Computed values

ordered In0.75Al0.25P0.25As0.75 (P3m1, trigonal) was studied in LDA, where its enthalpy of formation equals -0.27 eV atom⁻¹.

Within r2SCAN, WCr3O12 (Pmm2, orthorhombic) (lattice parameters set to WRe3O12 values) is found to have a DOS near E_F (about ±0.4 eV) of 0.217 states/eV per atom and a maximum spin magnetic moment on a single atom of 0.570 μ_B.

AuGaSeTe (R3m, rhombohedral) (under biaxial strain of -0.5% in the (0001) plane) was studied in AM05, where its average volume per atom equals 28.1 Å^3/atom.

Cs2FCl (R-3m, rhombohedral) (ε_biax = +2.4% in the (0001) plane, all other strains zero) was studied in LDA, where its calculated lowest direct band-gap energy E_dir equals 4.471 eV.

In2Ga2P3Bi (Cm, monoclinic) was studied in PET-OMat-S (machine-learned potential), where its lowest optical phonon frequency at Γ (imaginary shown as negative) equals 35.10 1/cm.

TaWS2Se2 (P-6m2) was studied in optB88-vdW, where its DOS near E_F (about ±0.2 eV) equals 0.448 states/eV per atom.

Within PBE, ordered InP0.125As0.875 (R3, rhombohedral) (ε_[1-100] = +1.5%, uniaxial) is found to have a length of lattice vector a of 10.74 Å, a length of lattice vector c of 13.01 Å, a crystal density of 5.701 g/cc, a nearest-neighbor distance averaged over all atoms of 2.640 Å, a distance from arsenic to the closest atom in its first coordination shell of 2.649 Å and a maximum first-shell bond length around arsenic of 2.750 Å.

Within PBE, VP2 (P6/mmm, hexagonal) is found to have a crystal density of 4.749 g/cc, a nearest-neighbor distance averaged over all atoms of 2.477 Å, a length of lattice vector a of 4.280 Å, a length of lattice vector c of 2.488 Å and an avg. NN distance at the P site (3 neighbors) of 2.471 Å. In experiments on VP2 (C2/m), the density is 4.557 g/cm³ (X-ray).

Within SevenNet-0 (machine-learned potential), ordered LiTa0.5Nb0.5O3 (R3, rhombohedral) (shear strain of +3.6% between the [0001] and [1-100] directions) is found to have a strain-induced change in total energy of 0.790 meV per atom and a stress in shear of 0.586 GPa.

Bi2NClI2 (P-4m2, tetragonal) was studied in PW91, where its DOS near E_F (about ±0.2 eV) equals 0.297 states/eV per atom.

Within rev-vdW-DF2, VWSe4 (P-6m2, hexagonal) is found to have a crystal density of 7.499 g/cc, a nearest-neighbor distance averaged over all atoms of 2.518 Å, a length of lattice vector a of 3.310 Å, a length of lattice vector c of 12.86 Å and an avg. NN distance at the W site (6 neighbors) of 2.546 Å.

A freestanding sheet of SnCdSSe (in-plane ε_xx = ε_yy = -1.6%) was studied in LDA (remark: doubtful), where its electron affinity (EA) equals 4.14 eV.